Computed values

With r2SCAN+U, we obtain for SrMo3(BO3)4 [P1] a one-dimensional rms displacement of Sr atoms at 298 K of 0.087 Å, a one-dimensional rms displacement of Mo atoms at 298 K of 0.061 Å, a one-dimensional rms displacement of B atoms at 298 K of 0.074 Å and a one-dimensional rms displacement of O atoms at 298 K of 0.090 Å.
With r2SCAN+U, we obtain for CsFe(SO4)2 [P-3, #147] (temperature: 300 K) a phonon thermal conductivity in the a direction inside one 100 nm grain of 1.8 W/(m K) and a b-axis lattice thermal conductivity of a single 100 nm grain of 1.8 W/(m K).